First-principles data

first-order quasi-harmonic phonons in HSE06 (with r2SCAN's k-mesh correction) gives MgAl10GeN12 in No. 111 a vibrationally corrected HSE06 volume V at T = 300 K of 10.68 A^3/atom and a proportion of the positive thermal expansion contribution cancelled by negative-Grüneisen phonons at 300 K in HSE06 of 0.00 %.

Boltzmann equation in the hybrid HSE06 gives Mg4VO5 in No. 12 (temperature: 300) a mean fractional phonon linewidth ⟨Γ/ω⟩ at T = 300 K from HSE06 of 0.8 % and a relative weight of the Wigner coherence term in κ_lat at 300 K (BTE with the HSE06 hybrid functional) of 2.06 %.

r²SCAN gives Sc8RuAg2(40-3) surface in No. 12 a surface energy σ of 1.29 J/m2.

r²SCAN predicts that Sc5Tc2C7 in No. 65 has an α²F-weighted log-average phonon energy from r2SCAN of 35.5 meV and a λ⟨ω²⟩ (r2SCAN) of 567 meV².

r²SCAN predicts that BaWN3(10-2) surface in No. 14 has an ionization potential (IP) of 3.30 eV.

r2SCAN+U gives CaCuMn2O6 in No. 12 a D_calc of 4.25 g/cc.

r²SCAN predicts that Ho3N2Se in P63/mmc has a D_calc of 9.84 g/cc, a ΔE vs. competing phases of 18 meV atom⁻¹ and a density of states at the Fermi level of 0.18 per eV per atom.

AMSET without the carriers' screening of phonons (r2SCAN's bands fitted to HSE06's, with spin-orbit coupling) gives Mg2CdTeSe2 in No. 36 an AMSET electron drift mobility at T = 600 K of 72 cm² V⁻¹ s⁻¹, a maximum n-type power factor at 600 K (AMSET) of 3.4 μW/(cm K²), a Seebeck coefficient calculated with AMSET at 600 K and an electron concentration of 10¹⁹ cm⁻³ of -185 μV K⁻¹, a ZT at optimal n-type doping (T = 600 K, assumed κ_L) of 0.17, an electron drift mobility along the second-best axis at T = 600 K from AMSET of 72 cm² V⁻¹ s⁻¹ and a Fröhlich scattering rate for electrons in the pristine material at 600 K of 118.4 per ps.